DFT results

HSE06@PBE run on In5GaSe6, sheet, +4.8% biaxial strain in its plane finished: valence band maximum below the vacuum level = 6.17 eV
HSE run on HfSeTe, sheet, +1.2% biaxial strain in its plane finished: valence band maximum below the vacuum level = 5.17 eV
HSE06@PBE run on WSeS, isolated sheet, uniaxially strained by +2.25% along a shortest lattice vector, transverse dimensions unchanged (remark: doubtful) finished: valence band maximum below the vacuum level = 5.45 eV
HSE06@PBE run on PtS2, isolated sheet, +4.8% equibiaxial in-plane strain finished: valence band maximum below the vacuum level = 6.78 eV
LDA run on Sb2SeTe2, isolated sheet, +2.25% equibiaxial in-plane strain (remark: doubtful) finished: valence band maximum below the vacuum level = 5.71 eV
HSE run on CoBr2, isolated sheet, -1.5% equibiaxial in-plane strain finished: valence band maximum below the vacuum level = 6.89 eV
GGA-PBEsol run on Bi3SbSe6, isolated sheet finished: valence band maximum below the vacuum level = 5.70 eV
GGA-PBE run on WTe2, isolated sheet, +1.5% uniaxial strain along the shortest lattice vector finished: valence band maximum below the vacuum level = 4.72 eV